When the P42/nmc tetragonal modification of Hf0.5Zr0.5O2 (lattice-matched to the polar phase's (111) plane under 0% biaxial strain, own minimum-energy orientation, cation disorder from a single Hf16Zr16O64 SQS) is calculated with r²SCAN+rVV10, the average Born effective charge of Hf is 5.32 e, the average Born effective charge of Zr is 5.40 e and the average Born effective charge of O is -2.68 e.
When Pca2₁ HfO2 ((001) film, 0% epitaxial strain) is calculated with r²SCAN+rVV10, the average Born effective charge of Hf is 5.21 e and the average Born effective charge of O is -2.60 e.